Calculated properties

According to ωB97M-V//r2SCAN+rVV10, the reaction Al(dmae)* + F* + Hdmae(g) → Al(dmae)2* + HF(g) (dmae = 2-dimethylaminoethoxide) at a top Al atom (originally bonded to 5 F) on α-AlF3(01-12), five-coordinated site (1.92 nm² cell) (remark: not checked against measurements; a state may be metastable) has a reaction energy of the ligand's uptake of -0.50 eV.
At the ωB97M-V//r2SCAN+rVV10 level, the reaction Zn* + F* + HCOOH(g) → Zn(HCOO)* + HF(g) at the added Zn atom (originally bonded to 5 F) on (110) surface of ZnF2 with one extra ZnF2 unit (1.65 nm² cell) (remark: not checked against measurements) shows a reaction energy of the ligand's uptake of -0.61 eV.
According to ωB97M-V//r2SCAN+rVV10, the reaction In(tfac)2* + F* + Htfac(g) → In(tfac)3* + HF(g) (tfac = trifluoroacetylacetonate) at a top In atom (originally bonded to 6 F) on InF3(01-12) surface (1.17 nm² cell) (remark: not checked against measurements; a state may be metastable; crowded by its periodic images) has a reaction energy of the ligand's uptake of 0.65 eV.
At the RPBE//r2SCAN+rVV10 level, the reaction Zr(CH3COO)* + F* + CH3COOH(g) → Zr(CH3COO)2* + HF(g) at the added Zr atom (originally bonded to 6 F) on β-ZrF4(100) bearing one additional ZrF4 unit (1.54 nm² cell) (remark: not checked against measurements) shows a reaction energy of the ligand's uptake of 0.15 eV.
According to ωB97M-V//r2SCAN+rVV10, the reaction Ga(CF3COO)* + Cl* + CF3COOH(g) → Ga(CF3COO)2* + HCl(g) at a top Ga atom (originally bonded to 3 N and 2 Cl) on GaN(0001) with Cl at three quarters of a monolayer relative to the top Ga layer (1.05 nm² cell) (remark: not checked against measurements; a state may be metastable; the polar slab has an unscreened field) has a reaction energy of the ligand's uptake of 3.52 eV.
At the r2SCAN+rVV10 level, the reaction Zr(dmae)* + Hdmae(g) → Zr(dmae)2* + H* (on O) (dmae = 2-dimethylaminoethoxide) at a top Zr atom (originally bonded to 6 O) on bare monoclinic ZrO2(-111) (1.33 nm² cell) (remark: not checked against measurements; a state may be metastable; crowded by its periodic images) shows a reaction energy of the ligand's uptake of -1.74 eV.
According to r2SCAN+rVV10, the reaction Sn(tfac)3* + F* + Htfac(g) → Sn(tfac)4* + HF(g) (tfac = trifluoroacetylacetonate) at a top Sn atom (originally bonded to 6 F) on SnF4(001) (1.65 nm² cell) (remark: not checked against measurements; a state is an ion pair, not a neutral adsorbed molecule; a state may be metastable; crowded by its periodic images) has a reaction energy of the ligand's uptake of 0.15 eV.
According to ωB97M-V//r2SCAN+rVV10, the reaction Ga(C2H5)2* + F* + Zn(C2H5)2(g) → Ga(C2H5)3* + ZnF(C2H5)(g) at the added Ga atom (originally bonded to 6 F) on (01-12) surface of GaF3 with one extra GaF3 unit (2.01 nm² cell) (remark: not checked against measurements; a state may be metastable) has a reaction energy of the ligand's uptake of 0.53 eV.
According to ωB97M-V//r2SCAN+rVV10, the reaction Cr* + F* + SiCl4(g) → CrCl* + SiFCl3(g) at a top Cr atom (originally bonded to 5 F) on fivefold-coordinated site on CrF3(01-12) (1.27 nm² cell) (remark: not checked against measurements; a state may be metastable) has a reaction energy of the ligand's uptake of -0.68 eV.
At the r2SCAN+rVV10 level, the reaction ZrH3* + F* + H2(g) → ZrH4* + HF(g) at a top Zr atom (originally bonded to 6 F) on β-ZrF4(-111) (1.80 nm² cell) (remark: not checked against measurements) shows a reaction energy of the ligand's uptake of 1.51 eV.
According to RPBE//r2SCAN+rVV10, the reaction GaCl3* + TMEDA(g) → GaCl3(TMEDA)* (TMEDA = tetramethylethylenediamine) at a top Ga atom (originally bonded to 3 O) on β-Ga2O3 (010), clean surface (1.37 nm² cell) (remark: not checked against measurements; a state may be metastable; the surface is metastable, as it has a lower form) has a reaction energy of the ligand's uptake of 0.66 eV.
According to r2SCAN+rVV10, the reaction Sc* + F* + H(Me2amd)(g) → Sc(Me2amd)* + HF(g) (Me2amd = N,N'-dimethylacetamidinate) at a top Sc atom (originally bonded to 6 F) on ScF3(100) (6-fold coordinated site) (1.62 nm² cell) (remark: not checked against measurements) has a reaction energy of the ligand's uptake of -0.22 eV.
According to RPBE//r2SCAN+rVV10, the reaction Al(THF)* + THF(g) → Al(THF)2* at a top Al atom (originally bonded to 3 F and 3 O) on fluorinated α-Al2O3(0001), with 10.2 F per nm² (in a rebuilt form of the surface, 1.37 nm² cell) (remark: not checked against measurements; a state may be metastable; the surface has many rebuilt forms, and lower ones may exist) has a reaction energy of the ligand's uptake of 0.88 eV.
According to RPBE//r2SCAN+rVV10, the reaction Pd* + Cl* + H(Me2amd)(g) → Pd(Me2amd)* + HCl(g) (Me2amd = N,N'-dimethylacetamidinate) at a top Pd atom (originally bonded to 4 Cl) on α-phase PdCl2(110) (1.55 nm² cell) (remark: not checked against measurements) has a reaction energy of the ligand's uptake of 0.52 eV.